Computed values

Crystal, Case, Method, Remark, Deuterium kinetic isotope effect (k_H/k_D) on the forward rate constant at 125 °C, Deuterium kinetic isotope effect (k_H/k_D) on the forward rate constant at 400 °C, "Ratio of reverse rate constants for H and D, k_r(H)/k_r(D), at 125 °C", "Ratio of reverse rate constants for H and D, k_r(H)/k_r(D), at 400 °C"
•O=Hf2 center near the interface of a-HfO₂ with single-layer MoS₂, "1.2 Å into the amorphous HfO2 from interface 1, total charge 0, reaction: O-H + H′2 → O-H′ + HH′", r2SCAN+rVV10 + harmonic transition-state theory, one path at one site in one model; only H's modes are counted; no tunnelling; not checked against measurements, 4.7, 3.3, 4.7, 3.3
a regular Si-O bond near the interface of SiO2 on GaN(1-100), "1.3 Å into the amorphous SiO2 from interface 1, total charge 0, reaction: Si-O + HF → Si-F + H-O", r2SCAN + harmonic transition-state theory, "one path at one site in one model; only H's modes are counted, with one too many at the saddle; no tunnelling; not checked against measurements", 1.5, 1.3, 1.8, 1.4